Calculated properties

When rhombohedral CoRu [R-3m] is calculated with RPBE (remark: not the ground state; doubtful: it includes the strain energy of another functional's geometry), the energy relative to the Pm structure is 17.31 meV/atom.
We ran GFN1-xTB (tight binding) on cubic SiSn [Pm-3m] and found that its energy relative to the Pm structure is -20.54 meV/atom.
When cubic AuPt [Pm-3m] is calculated with EAM (force field), the energy relative to the Pm structure is 12.61 meV/atom.
When Cd4SeTe3 [R3m] is calculated with DFT-PBEsol, the energy relative to the Pm structure is 0.02 meV/atom.